| formula | space group | case | functional | result |
|---|---|---|---|---|
| Ca3Ga5 | P21/m | Si atom occupying a Ga lattice site (Si_Ga) (site 1 of 3), 1/20 substitution | PET-OMAD-S (machine-learned potential) | ΔE_sub -0.1 eV |
| BaInP | Pnma | - | PET-OMat-S (machine-learned potential) | bulk modulus B0 38 GPa |
| Ga2MgTi | P4/mmm | Al atom occupying a Mg lattice site (Al_Mg), 1/8 substitution | SevenNet-0 (machine-learned potential) | ΔE_sub -0.5 eV |
| SrInAlGe2 | P3m1 | (11-20) surface, 6.5 Å film | HSE12s | electron affinity 3.9 eV |